Simulation summary

In₄GaAs₄Sb (No. 8) by r2SCAN+D3(BJ)-ATM => ΔH_f -0.33 eV atom⁻¹
Na₂LiCoH₆ (No. 225) by HSE06 => ΔH_f -0.33 eV atom⁻¹
Ag₂In₂Se₃S (No. 7) by PBEsol => ΔH_f -0.38 eV atom⁻¹
ZrIrP (No. 62) by vdW-DF-cx (remark: doubtful: it includes the strain energy of another functional's geometry) => ΔH_f -1.22 eV atom⁻¹
Cu₄Al₂InGaO₈ (No. 12) by SevenNet-l3i5 (machine-learned potential) => ΔH_f -1.61 eV atom⁻¹
MgCdZn₃Te₅ (No. 44) by HSE06 => ΔH_f -0.69 eV atom⁻¹
Y₃RhAgPdGa₃ (No. 174) by HSE06 => ΔH_f -0.84 eV atom⁻¹
YZr₂Ni₉ (No. 166) by LDA (remark: doubtful: it includes the strain energy of another functional's geometry) => ΔH_f -0.45 eV atom⁻¹
PtPd8As2 (C2/m) by MACE-MPA-0 (machine-learned potential) => ΔH_f -0.23 eV atom⁻¹
Cs2Na3Br5 (C2/m) by WC (remark: doubtful: it includes the strain energy of another functional's geometry) => ΔH_f -1.99 eV atom⁻¹
Mg₂SnGe₂O₈ (No. 12) by r2SCAN => ΔH_f -2.19 eV atom⁻¹
K2CrOF5 (Cmcm) by HSE06 => ΔH_f -2.60 eV atom⁻¹